DFT results

* ErNi4As2 (P42/mnm): r²SCAN (remark: metallic, and in good metals electrons carry most of the heat) Wiedemann–Franz electronic thermal conductivity at 300 K 19 W/m-K, B/G 2.36, longitudinal speed of sound 5.18 km s⁻¹, transverse sound velocity 2.70 km s⁻¹, average speed of sound 3.02 km s⁻¹, Debye temperature θ_D 376 K, κ_min 1.0 W/m-K